Relaxed structures from a DFT study of an As vacancy near the interface of Al2O3 on In-terminated InAs(001)

They can include metastable forms and reference structures, such as a clean host or a free molecule. Learned potentials proposed many of the starting structures, and made any amorphous part.

A periodic cell (Al62As39H2In48O104, net moment 1 μB), relaxed in r2SCAN:
255
Lattice="12.2171 0 0 0 12.2171 0 -0.1269 -0.2775 28.9809" pbc="T T T"
In 3.288 5.449 0.017
O 10.14 10.028 -0.003
In 2.692 0.178 0.327
In 6.313 8.745 0.5
In 11.943 9.032 0.474
In 6.161 2.981 0.599
In 8.955 6.134 0.554
In 9.224 11.842 0.627
As 1.387 4.191 1.438
As 4.445 7.323 1.637
As 1.46 10.572 1.772
As 10.734 1.335 1.901
As 4.408 1.489 1.866
As 7.407 10.602 1.991
As 7.555 4.567 2.111
As 10.644 7.417 2.07
In 0.087 5.805 3.232
In 3.013 8.971 3.204
In 2.861 3.018 3.33
In 9.152 2.918 3.374
In 9.064 9.047 3.4
In 0.035 12.065 3.435
In 5.905 12.157 3.444
In 5.915 6.044 3.47
As 1.513 7.446 4.798
As 1.497 1.42 4.939
As 7.56 1.407 4.895
As 4.433 4.442 4.931
As 10.715 4.42 4.868
As 7.518 7.552 4.929
As 4.452 10.496 4.873
As 10.615 10.587 4.905
In 9.067 5.921 6.318
In 12.179 9.012 6.318
In 6.031 2.925 6.441
In 12.099 2.853 6.444
In 2.999 12.065 6.429
In 3.008 6.023 6.454
In 6.034 9.074 6.463
In 9.072 12.099 6.467
As 10.547 7.529 7.838
As 1.482 4.377 7.916
As 7.6 4.441 7.935
As 1.443 10.544 7.919
As 4.511 1.376 7.973
As 10.562 1.431 8.014
As 4.555 7.517 7.997
As 7.554 10.572 8.019
In 0.152 6.225 9.119
In 12.142 12.103 9.44
In 2.957 2.865 9.536
In 6.095 5.947 9.493
In 9.066 8.984 9.522
In 3.079 9.143 9.452
In 6.075 -0.064 9.56
In 9.262 3.165 9.636
As 1.553 7.505 10.877
As 7.635 1.521 11.024
As 4.556 4.363 10.991
As 10.621 10.561 10.951
As 1.234 1.534 11.057
As 7.717 7.311 11.081
As 4.507 10.649 11.089
In 0.005 9.015 12.35
In 2.962 5.883 12.423
In 9.111 -0.099 12.491
In 11.669 3.149 12.51
In 6.081 8.944 12.501
In 2.867 0.043 12.562
In 6.038 2.883 12.647
In 9.349 5.652 12.604
As 1.399 4.375 13.938
As 10.858 7.439 13.862
As 4.385 7.489 13.899
As 7.504 10.638 13.926
As 1.408 10.561 13.969
As 10.669 1.238 14.187
As 4.451 1.378 14.21
As 7.487 4.495 14.201
In 9.212 9.103 15.131
In 8.759 2.53 15.372
In 3.174 3.278 15.517
In 0.046 5.929 15.521
In 2.929 9.123 15.524
In 5.733 5.99 15.628
H 8.244 7.675 15.625
In 11.99 11.649 15.719
In 5.877 11.854 15.713
O 7.173 1.297 16.016
O 4.732 10.073 16.122
O 10.994 9.851 16.239
O 4.002 5.001 16.504
O 10.914 5.116 16.747
O 6.391 7.536 16.916
O 1.395 6.706 16.993
O 3.779 7.691 17.137
O 1.169 0.059 17.219
Al 5.168 8.751 17.216
O 2.374 2.606 17.334
O 8.301 9.785 17.264
O 8.91 2.642 17.422
O 1.736 9.616 17.471
Al 3.035 6.092 17.581
O 9.738 7.704 17.591
Al 7.953 8.046 17.59
Al 9.801 5.927 17.73
Al 7.238 1.34 17.784
O 11.444 1.772 17.796
O 8.149 5.321 17.794
Al 10.724 9.176 17.841
O 5.99 0.062 17.949
Al 0.914 1.672 17.921
Al 1.322 8.065 18.131
Al 1.84 11.133 18.382
O 8.641 0.444 18.454
Al 8.658 10.937 18.524
Al 8.198 3.769 18.561
O 5.698 9.613 18.613
Al 9.964 1.741 18.709
O 6.704 2.781 18.737
O 10.425 10.657 18.784
O 11.988 8.451 18.911
O 3.408 11.46 18.928
Al 2.925 3.127 18.956
O 2.607 4.869 18.952
Al 5.085 11.223 19.002
O 2.418 7.355 19.313
O 7.56 7.692 19.319
O 5.51 5.124 19.434
O 10.008 5.873 19.478
O 1.583 2.119 19.588
O 9.19 3.037 19.857
Al 6.366 6.502 19.91
O 0.77 11.522 19.875
O 8.032 10.211 19.956
O 4.215 2.638 20.089
Al 5.783 3.537 20.054
Al 11.178 11.508 20.143
Al 6.563 9.156 20.202
O 10.599 0.933 20.307
O 0.224 6.179 20.336
Al 1.938 5.698 20.419
O 5.261 7.821 20.362
O 11.537 3.391 20.478
Al 11.124 5.039 20.532
Al 3.552 7.915 20.546
Al 11.633 7.823 20.566
Al 9.059 6.614 20.831
O 5.538 10.782 20.772
Al 0.826 2.795 21.03
O 9.889 8.159 20.955
O 2.972 9.422 21.239
O 7.458 6.075 21.254
Al 1.528 -0.059 21.406
Al 10.084 2.397 21.36
Al 8.923 9.734 21.433
O 3.09 6.511 21.503
O 10.602 10.535 21.52
O 3.284 0.088 21.621
Al 4.215 1.647 21.645
O 6.684 3.586 21.581
O 1.712 4.227 21.566
O 5.914 1.088 21.662
O 10.111 5.528 21.873
O 7.35 8.809 21.94
Al 4.079 10.656 21.934
O 0.298 8.282 21.963
O 0.824 1.402 22.1
Al 6.592 11.741 22.244
O 8.761 1.681 22.346
O 8.271 11.171 22.347
Al 1.656 9.34 22.511
O 0.842 10.938 22.463
Al 7.065 2.179 22.608
Al 7.082 5.15 22.724
O 3.82 2.707 22.938
O 10.977 2.98 22.928
O 5.275 5.174 22.999
Al 4.03 6.417 22.965
Al 11.418 10.771 23.094
O 4.822 7.928 23.168
O 5.358 10.94 23.179
Al 1.503 4.581 23.348
Al 8.977 0.208 23.445
O 0.132 5.618 23.406
Al 6.536 8.162 23.391
O 10.85 0.222 23.501
O 8.461 4.342 23.519
Al 12.068 1.704 23.645
Al 10.443 4.965 23.583
O 3.013 10.402 23.602
O 7.153 0.586 23.791
Al 0.018 7.434 23.793
O 1.793 8.23 23.84
Al 4.785 3.738 23.918
O 2.841 5.575 24.041
O 7.229 6.625 23.977
O 6.336 2.857 24.186
O 11.494 9.378 24.173
O 1.073 3.143 24.269
O 10.473 6.738 24.292
Al 4.26 11.322 24.454
O 8.94 11.35 24.949
O 6.578 9.089 24.972
O 4.489 0.699 25.062
Al 8.345 3.634 25.124
Al 2.68 9.177 25.065
O 0.639 0.902 25.232
Al 6.49 1.291 25.335
O 10.078 4.148 25.335
Al 7.496 10.478 25.535
O 4.506 4.524 25.552
Al 3.409 5.953 25.722
O 0.374 7.524 25.685
Al 7.329 6.41 25.769
O 3.575 7.754 25.778
O 4.219 10.162 25.787
O 8.179 2.015 25.899
Al 1.317 2.465 25.873
Al 11.995 9.277 25.895
Al 10.461 6.907 26.023
O 1.447 10.15 26.005
O 7.266 4.632 26.162
Al 5.212 8.442 26.177
O 6.456 11.745 26.225
O 11.397 10.924 26.414
Al 0.694 11.783 26.409
O 8.758 7.119 26.49
Al 9.716 11.187 26.546
Al 4.104 1.401 26.639
O 5.851 6.87 26.551
O 5.651 2.253 26.721
O 2.767 2.393 26.744
Al 5.674 4.053 26.774
Al 10.907 4.04 26.866
O 10.746 8.443 26.945
O 8.44 9.975 26.929
O 0.182 3.127 27.017
O 2.296 5.647 27.058
O 11.408 5.72 27.066
Al 5.121 10.985 27.12
Al 0.766 6.602 27.164
Al 8.731 1.796 27.606
O 9.529 0.229 27.702
O 5.521 9.404 27.726
O 4.054 -0.02 27.751
Al 9.109 8.578 27.76
O 10.059 2.912 27.94
O 0.967 0.357 27.993
H 9.115 5.053 28.064
O 5.027 4.269 28.404
O 0.976 7.582 28.543
O 7.557 1.581 28.849
In 11.941 2.041 28.804
O 8.029 7.741 28.936

A periodic cell (Al62As39H2In48O104, charge +1), relaxed in r2SCAN:
255
Lattice="12.2171 0 0 0 12.2171 0 -0.1269 -0.2775 28.9809" pbc="T T T"
In 3.305 5.465 0.019
O 10.168 10.04 0.009
In 2.716 0.212 0.335
In 6.324 8.761 0.525
In 11.964 9.035 0.514
In 6.179 3.033 0.622
In 8.964 6.146 0.581
In 9.253 11.841 0.655
As 1.417 4.2 1.461
As 4.452 7.339 1.66
As 1.47 10.607 1.781
As 10.74 1.38 1.895
As 4.431 1.517 1.878
As 7.419 10.618 2.021
As 10.639 7.44 2.106
As 7.552 4.609 2.152
In 0.092 5.817 3.24
In 3.015 9 3.216
In 2.902 3.039 3.374
In 9.162 2.959 3.39
In 0.037 12.109 3.441
In 5.914 -0.034 3.468
In 5.908 6.072 3.518
In 9.058 9.06 3.455
As 1.508 7.467 4.797
As 7.57 1.453 4.908
As 10.709 4.46 4.899
As 4.445 10.527 4.89
As 10.613 10.635 4.923
As 1.484 1.462 4.967
As 4.478 4.455 5.011
As 7.509 7.564 4.998
In 12.168 9.03 6.312
In 9.066 5.936 6.395
In 2.99 12.101 6.443
In 12.088 2.903 6.48
In 6.134 2.974 6.539
In 2.99 6.05 6.459
In 5.996 9.095 6.501
In 9.058 12.145 6.479
As 10.525 7.593 7.876
As 1.454 10.528 7.912
As 4.506 1.437 7.97
As 10.563 1.449 8.046
As 1.445 4.457 7.953
As 4.52 7.518 8.03
As 7.508 10.641 8.015
As 7.745 4.425 8.133
In 0.148 6.331 9.167
In 12.142 12.069 9.409
In 2.965 2.94 9.515
In 6.05 5.926 9.511
In 3.035 9.134 9.505
In 9.024 9.085 9.517
In 6.015 -0.023 9.568
In 9.398 3.038 9.89
As 1.311 1.479 10.959
As 7.508 7.512 11.005
As 1.444 7.603 10.998
As 10.531 10.659 10.976
As 7.505 1.578 11.086
As 4.464 4.449 11.061
As 4.441 10.7 11.095
In 11.623 2.958 12.167
In 12.071 9.133 12.445
In 8.983 -0.033 12.525
In 2.815 5.921 12.514
In 5.909 8.983 12.546
In 2.822 0.037 12.55
In 5.9 2.938 12.713
In 8.449 6.543 13.289
As 1.204 4.283 13.851
As 4.233 7.522 14.014
As 10.764 7.553 14.046
As 7.381 10.689 13.953
As 1.189 10.808 14.004
As 10.574 1.355 14.133
As 4.343 1.38 14.25
H 7.519 7.73 14.241
As 7.236 4.489 14.395
In 9.278 9.43 15.187
In 8.721 2.618 15.427
In 2.826 9.375 15.368
In 2.982 3.214 15.545
In 0.042 5.886 15.526
In 5.824 11.917 15.738
In 5.559 6.035 15.844
In 11.881 11.993 15.928
O 7.188 1.336 16.125
O 4.643 10.077 16.185
O 11.041 10.067 16.303
O 3.873 4.827 16.524
O 6.699 7.813 16.583
O 10.779 5.243 16.689
O 1.491 6.615 16.958
Al 5.245 8.697 17.117
O 1.381 -0.019 17.21
O 8.337 9.994 17.219
O 4.278 7.253 17.316
O 2.29 2.569 17.424
O 9.169 2.765 17.437
O 1.813 9.47 17.394
O 9.599 7.838 17.452
O 11.5 1.339 17.668
Al 3.08 5.967 17.698
Al 9.655 6.033 17.676
Al 7.88 8.348 17.743
Al 10.751 9.217 17.814
Al 7.172 1.28 17.872
O 8.066 5.305 17.882
O 5.963 0.008 17.997
Al 0.984 1.503 18.043
Al 1.311 7.954 18.086
Al 1.915 10.978 18.336
O 8.657 0.522 18.511
O 5.855 9.51 18.548
Al 8.273 3.743 18.584
Al 8.713 11.019 18.581
Al 10.075 1.753 18.661
O 6.786 2.759 18.77
O 11.974 8.399 18.849
O 10.444 10.645 18.823
Al 5.133 11.073 18.999
O 3.455 11.205 18.976
Al 2.866 3.031 19.061
O 2.602 4.774 19.052
O 2.482 7.311 19.215
O 7.563 7.668 19.343
O 10.029 5.971 19.398
O 5.482 5.082 19.45
O 1.61 1.907 19.711
O 0.821 11.418 19.804
O 9.267 3.02 19.903
O 11.784 3.472 19.888
Al 6.37 6.448 19.896
O 8.077 10.154 19.937
O 4.25 2.565 20.091
Al 5.794 3.503 20.056
Al 11.26 11.457 20.149
O 10.689 0.906 20.26
Al 11.148 4.985 20.337
O 0.241 6.185 20.309
Al 6.585 9.098 20.26
O 5.282 7.776 20.384
Al 1.89 5.565 20.489
Al 3.559 7.835 20.496
Al 11.642 7.786 20.552
Al 9.087 6.587 20.803
O 5.588 10.668 20.76
O 9.902 8.141 20.966
Al 0.597 2.72 21.096
O 7.487 6.045 21.234
O 3.002 9.333 21.232
Al 1.645 -0.111 21.297
Al 10.014 2.229 21.321
Al 8.962 9.71 21.443
O 3.058 6.461 21.485
O 10.636 10.52 21.52
O 3.393 -0.016 21.577
O 5.975 1.024 21.63
Al 4.253 1.57 21.635
O 6.719 3.546 21.576
O 1.601 4.154 21.623
O 10.187 5.472 21.77
Al 4.123 10.55 21.929
O 0.298 8.262 21.958
O 7.38 8.796 21.97
O 1.03 1.286 22.115
O 8.32 11.174 22.328
Al 6.625 11.69 22.263
O 11.335 2.76 22.388
O 0.895 10.898 22.376
O 8.802 1.69 22.46
Al 1.688 9.298 22.487
Al 7.062 2.131 22.605
Al 7.077 5.142 22.706
O 3.919 2.625 22.945
O 5.267 5.149 22.955
Al 4.005 6.384 22.952
Al 11.492 10.76 23.069
O 4.818 7.892 23.162
O 5.394 10.87 23.176
Al 1.411 4.566 23.369
Al 6.527 8.145 23.411
Al 9.003 0.163 23.499
O 10.896 0.2 23.5
O 8.525 4.432 23.479
O 0.058 5.638 23.476
Al 0.006 1.574 23.564
Al 10.359 5.204 23.57
O 3.041 10.357 23.59
O 7.156 0.542 23.795
Al 0.027 7.488 23.791
O 1.804 8.205 23.84
Al 4.826 3.716 23.905
O 2.804 5.532 24.029
O 7.212 6.604 23.986
O 6.431 2.882 24.168
O 11.555 9.395 24.174
O 0.99 3.1 24.253
O 10.408 6.881 24.265
Al 4.284 11.291 24.437
O 4.534 0.666 25.045
O 6.589 9.065 24.994
O 8.961 11.314 24.975
Al 8.355 3.619 25.054
Al 2.704 9.154 25.061
O 0.739 0.832 25.197
O 10.143 4.105 25.194
Al 6.525 1.264 25.344
O 4.548 4.538 25.52
Al 7.508 10.451 25.571
Al 3.395 5.921 25.704
O 0.345 7.523 25.682
Al 1.332 2.423 25.846
Al 7.348 6.404 25.784
O 3.597 7.722 25.769
O 4.232 10.145 25.785
O 8.221 1.997 25.856
Al 12.016 9.291 25.912
Al 10.477 6.958 26.019
O 1.474 10.122 26.021
O 7.311 4.618 26.138
Al 5.224 8.416 26.208
O 6.478 11.732 26.244
O 11.425 10.941 26.426
Al 0.742 11.763 26.423
O 8.777 7.114 26.506
Al 4.129 1.4 26.605
O 5.886 6.858 26.595
Al 9.738 11.167 26.587
O 5.672 2.259 26.673
O 2.809 2.417 26.666
Al 10.943 4.015 26.757
Al 5.705 4.059 26.759
O 10.749 8.476 26.948
O 0.213 3.111 26.984
O 2.291 5.636 27.049
O 11.396 5.703 27
O 8.445 9.969 26.967
Al 5.121 10.981 27.12
Al 0.756 6.582 27.155
Al 8.745 1.808 27.58
O 4.061 -0.008 27.736
O 9.518 0.228 27.719
O 5.516 9.402 27.742
Al 9.123 8.578 27.792
O 10.082 2.924 27.854
O 1.001 0.384 27.984
H 9.128 5.039 28.112
O 5.037 4.271 28.382
O 0.945 7.554 28.541
O 7.558 1.664 28.816
In 11.949 2.073 28.789
O 8.039 7.753 28.961

A periodic cell (Al62As39H2In48O104, charge +1), relaxed in r2SCAN:
255
Lattice="12.2171 0 0 0 12.2171 0 -0.1269 -0.2775 28.9809" pbc="T T T"
In 3.29 5.437 0.009
O 10.126 10.039 0.013
In 2.694 0.171 0.322
In 11.935 9.041 0.438
In 8.961 6.128 0.531
In 6.307 8.728 0.484
In 6.163 2.951 0.566
In 9.192 11.861 0.607
As 1.39 4.18 1.43
As 4.444 7.311 1.634
As 1.458 10.563 1.761
As 10.731 1.324 1.896
As 4.413 1.478 1.862
As 10.653 7.413 2.043
As 7.398 10.591 1.981
As 7.556 4.548 2.079
In 0.112 5.817 3.197
In 3.014 8.965 3.187
In 9.15 2.91 3.343
In 2.861 3.007 3.312
In 5.931 6.03 3.444
In 9.063 9.033 3.361
In 0.039 12.061 3.419
In 5.902 12.14 3.434
As 10.725 4.421 4.823
As 1.52 7.444 4.796
As 1.499 1.413 4.935
As 7.563 1.399 4.88
As 4.43 4.444 4.911
As 7.528 7.54 4.917
As 4.45 10.483 4.87
As 10.623 10.561 4.877
In 9.131 5.942 6.272
In 12.186 9.007 6.311
In 5.998 2.908 6.392
In 12.128 2.906 6.404
In 3.018 6.023 6.447
In 6.038 9.059 6.447
In 9.061 12.047 6.409
In 3 12.055 6.419
As 10.629 1.367 7.939
As 1.492 4.387 7.925
As 7.554 4.506 7.872
As 10.566 7.522 7.851
As 1.446 10.541 7.918
As 4.514 1.366 7.967
As 4.567 7.511 7.998
As 7.554 10.56 8.01
In 0.206 6.265 9.128
In 8.808 2.691 9.235
In 3.085 9.137 9.449
In 2.959 2.85 9.528
In 6.075 5.965 9.545
In 9.064 8.976 9.516
In 12.172 12.073 9.486
In 6.023 12.086 9.551
As 1.579 7.518 10.904
As 4.54 4.359 10.994
As 10.628 10.537 10.954
As 7.56 1.424 11.108
As 1.24 1.542 11.065
As 7.733 7.312 11.094
As 4.488 10.627 11.116
In 0.022 9.017 12.378
In 11.67 3.18 12.482
In 2.968 5.884 12.453
In 6.093 8.938 12.524
In 9.174 12.082 12.534
In 2.862 0.051 12.583
In 9.363 5.686 12.637
In 6.011 2.937 12.687
As 1.393 4.372 13.944
As 4.396 7.487 13.919
As 10.87 7.458 13.893
As 7.503 10.653 13.936
As 1.409 10.575 13.992
As 10.694 1.271 14.189
As 4.448 1.393 14.222
As 7.502 4.513 14.218
In 9.201 9.112 15.154
In 8.764 2.532 15.381
In 3.166 3.288 15.536
In 0.055 5.929 15.535
In 2.928 9.126 15.549
H 8.231 7.673 15.591
In 5.741 5.992 15.662
In 11.987 11.67 15.748
In 5.87 11.866 15.732
O 7.175 1.304 16.018
O 4.742 10.076 16.119
O 10.989 9.872 16.246
O 4 5.008 16.514
O 10.913 5.107 16.742
O 6.405 7.545 16.925
O 1.402 6.717 16.994
O 3.796 7.696 17.135
O 1.183 0.062 17.226
Al 5.181 8.761 17.222
O 2.366 2.612 17.342
O 8.316 9.781 17.275
O 8.911 2.647 17.425
O 1.736 9.617 17.476
Al 3.039 6.106 17.603
O 9.741 7.703 17.577
Al 7.958 8.045 17.618
Al 9.8 5.925 17.724
Al 7.237 1.349 17.79
O 11.437 1.744 17.783
O 8.147 5.322 17.776
Al 10.717 9.185 17.846
O 5.983 0.074 17.95
Al 0.91 1.672 17.932
Al 1.312 8.069 18.14
Al 1.843 11.133 18.393
O 8.636 0.448 18.456
Al 8.661 10.943 18.534
Al 8.196 3.777 18.563
O 5.719 9.624 18.613
Al 9.962 1.741 18.713
O 6.701 2.791 18.736
O 10.427 10.665 18.791
O 11.981 8.457 18.915
O 3.414 11.45 18.931
Al 2.919 3.132 18.967
O 2.604 4.872 18.959
Al 5.091 11.228 19.011
O 2.427 7.357 19.305
O 7.571 7.685 19.339
O 5.509 5.132 19.433
O 9.996 5.871 19.473
O 1.576 2.122 19.593
O 9.185 3.039 19.857
Al 6.359 6.507 19.928
O 0.772 11.525 19.882
O 8.035 10.212 19.962
O 4.213 2.643 20.093
Al 5.781 3.544 20.058
Al 6.563 9.165 20.216
Al 11.18 11.513 20.153
O 10.599 0.938 20.309
O 0.22 6.187 20.331
Al 1.932 5.697 20.428
O 5.258 7.833 20.359
O 11.532 3.398 20.466
Al 11.119 5.046 20.53
Al 11.63 7.83 20.574
Al 3.548 7.921 20.55
Al 9.049 6.622 20.825
O 5.539 10.784 20.777
Al 0.815 2.798 21.036
O 9.887 8.164 20.955
O 2.968 9.426 21.243
O 7.452 6.081 21.267
Al 1.529 -0.057 21.415
Al 10.081 2.405 21.361
Al 8.924 9.739 21.441
O 3.085 6.516 21.504
O 10.603 10.538 21.528
O 3.286 0.09 21.624
Al 4.213 1.651 21.65
O 6.681 3.592 21.585
O 1.705 4.229 21.57
O 5.914 1.093 21.664
O 10.108 5.538 21.87
O 7.35 8.814 21.947
Al 4.079 10.658 21.94
O 0.299 8.283 21.97
O 0.823 1.405 22.104
O 8.761 1.69 22.35
O 8.271 11.179 22.348
Al 6.592 11.749 22.252
Al 1.656 9.342 22.519
O 0.842 10.94 22.472
Al 7.064 2.186 22.611
Al 7.08 5.156 22.734
O 3.818 2.71 22.944
O 10.984 2.986 22.92
O 5.272 5.181 23.002
Al 4.026 6.422 22.968
Al 11.417 10.775 23.103
O 4.821 7.934 23.164
O 5.358 10.947 23.185
Al 8.978 0.215 23.445
Al 1.496 4.583 23.351
O 0.128 5.623 23.405
Al 6.534 8.166 23.397
O 10.85 0.228 23.507
O 8.463 4.35 23.522
Al 12.068 1.708 23.647
Al 10.439 4.974 23.582
O 3.015 10.405 23.608
O 7.153 0.593 23.794
Al 0.015 7.436 23.793
Al 4.782 3.745 23.92
O 1.792 8.232 23.85
O 2.837 5.576 24.041
O 7.224 6.63 23.989
O 6.335 2.865 24.193
O 11.494 9.378 24.179
O 1.068 3.147 24.276
O 10.471 6.742 24.298
Al 4.26 11.33 24.458
O 8.94 11.354 24.946
O 6.578 9.094 24.978
O 4.495 0.707 25.07
Al 8.346 3.64 25.126
Al 2.688 9.179 25.068
O 0.647 0.901 25.234
Al 6.489 1.296 25.338
O 10.08 4.147 25.336
Al 7.498 10.484 25.537
O 4.508 4.534 25.555
Al 3.399 5.953 25.719
O 0.365 7.519 25.692
Al 7.338 6.421 25.78
O 3.586 7.751 25.778
O 4.22 10.167 25.791
O 8.177 2.021 25.903
Al 1.318 2.466 25.877
Al 12.002 9.277 25.898
Al 10.474 6.915 26.03
O 1.453 10.146 26.013
O 7.27 4.64 26.166
Al 5.218 8.445 26.184
O 6.461 11.751 26.231
O 11.404 10.923 26.413
Al 0.7 11.781 26.407
O 8.77 7.134 26.497
Al 9.724 11.193 26.536
Al 4.105 1.411 26.644
O 5.872 6.885 26.583
O 5.655 2.26 26.737
O 2.767 2.402 26.753
Al 5.678 4.065 26.774
Al 10.905 4.041 26.868
O 8.448 9.985 26.931
O 0.176 3.119 27.021
O 10.762 8.448 26.973
O 2.294 5.643 27.058
O 11.408 5.719 27.078
Al 5.122 10.993 27.121
Al 0.766 6.598 27.171
Al 8.737 1.793 27.6
O 9.559 0.239 27.693
O 5.519 9.413 27.731
O 4.056 -0.013 27.755
Al 9.11 8.586 27.765
O 10.051 2.92 27.949
O 0.967 0.352 27.996
H 9.097 5.049 28.038
O 5.033 4.268 28.408
O 0.986 7.574 28.554
In 11.925 2.021 28.791
O 7.574 1.533 28.856
O 8.035 7.743 28.946
